| compound | method | remark | log10 of the forward rate constant in s⁻¹ (200 °C, per site at unit coverages) | log10 of the forward rate constant in s⁻¹ (300 °C, per site at unit coverages) | log10 of the forward rate constant in s⁻¹ (400 °C, per site at unit coverages) | log10 of the backward rate constant in s⁻¹ (300 °C, per site at unit coverages) |
|---|---|---|---|---|---|---|
| CH₂CCHCCH* + O* → CHCCHCCH* + OH* step on the (321) surface of Mo | harmonic transition-state theory on optB88-vdW//rev-vdW-DF2 | the same calculation in rev-vdW-DF2 missed its lab check on barriers | 1.6 | 3.5 | 4.9 | 6.5 |
| RuO(OH)* + H* → RuO* + H₂O* step on the (10-11) surface of Ru | harmonic transition-state theory on r2SCAN+rVV10//rev-vdW-DF2 | the same calculation in rev-vdW-DF2 missed its lab check on barriers; the saddle is only one stage's, and another may be higher; DFT didn't follow the whole path | -0.1 | 2.3 | 4.1 | 10.9 |